HSE06-D3(BJ)//r2SCAN+rVV10 run on clean InN(10-10), reaction AlCl3(g) → AlCl2* + Cl* (dissociative adsorption; AlCl2 goes to the N atom and Cl to the In atom) at two bonded surface atoms (bare In and bare N), 1.61 nm² cell (remark: not checked against measurements) finished: adsorption energy before reaction (negative if bound) = -4.07 eV, reaction energy (from the separated reactants to the product) = -4.35 eV
rev-vdW-DF2//r2SCAN+rVV10 run on diamond(110) otherwise covered with H, reaction C2H2(g) → C2H2* (addition to dangling bonds; one C atom bonds to the bare site) at a bare C atom, a neighbouring C bears H, 1.07 nm² cell (remark: not checked against measurements) finished: adsorption energy before reaction (negative if bound) = -0.24 eV, reaction energy (from the separated reactants to the product) = -0.42 eV